DFT results

Compound & Symmetry & System & Functional & Result \\
\hline
Sn$_3$Mg$_4$ & Immm, #71 & - & r2SCAN & density 4.619 g/cm³; mean distance to the nearest neighbour 3.125 Å \\
Rb$_2$SeCl$_4$Br$_2$ & I4/mmm, #139 & - & PBEsol & formation energy -1.17 eV/atom \\
Mg2Zn5O7 & Imm2 & Imm2 order with 29% unlike pairs & HSE06 & computed smallest direct gap 2.812 eV \\
BaPbScTiO6 & F-43m & - & PBEsol & density of states within about 0.2 eV of the Fermi level 0.586 states/eV per atom; spin polarisation near the Fermi level -43.53 %; largest spin moment on one atom 0.150 μB \\